First-principles data

IrSiP in Pmn2₁ (+1.5% (010) biaxial strain) was studied in PET-OMat-S (machine-learned potential), where its energy relative to the unstrained cell equals 6.578 meV/atom and its mean in-plane stress, positive in tension equals 4.440 GPa.
Within BEEF-vdW, In₃GaAsSb₃ in R3m (-1.6% (101̄0) biaxial strain) is found to have an energy relative to the unstrained cell of 4.108 meV/atom and a mean in-plane stress, positive in tension of -1.224 GPa.
Within r2SCAN, TcPdO₄ in P2₁/c (+3% biaxial (001) strain at constant perpendicular cell length) (remark: doubtful: two programs disagree under PBEsol) is found to have an energy relative to the unstrained cell of 20.70 meV/atom.
Within r²SCAN+D3(BJ), AlGa₃Te₃Se in Cm (+1% (001) biaxial strain) is found to have an energy relative to the unstrained cell of 1.747 meV/atom and a mean in-plane stress, positive in tension of 1.010 GPa.
Within Stillinger-Weber (force field), Cd₄Hg₂SeSTe₄ in C222 (+0.5% (001) biaxial strain) is found to have an energy relative to the unstrained cell of 0.333 meV/atom and a mean in-plane stress, positive in tension of 0.342 GPa.
Within PBEsol, BaSbAs in P2₁/m (uniaxially strained by -1% along [001]) is found to have an energy relative to the unstrained cell of 0.434 meV/atom and a uniaxial stress, positive in tension of -0.433 GPa.
HfZrMo₄O₁₆ in C2 (-1% (001) biaxial strain) was studied in PET-OMAD-S (machine-learned potential), where its energy relative to the unstrained cell equals 1.486 meV/atom and its mean in-plane stress, positive in tension equals -1.929 GPa.
Mn₃Cu in Pmmn (uniaxially strained by -0.75% along [001]) was studied in MACE-MPA-0 (machine-learned potential), where its energy relative to the unstrained cell equals 0.364 meV/atom and its uniaxial stress, positive in tension equals -1.277 GPa.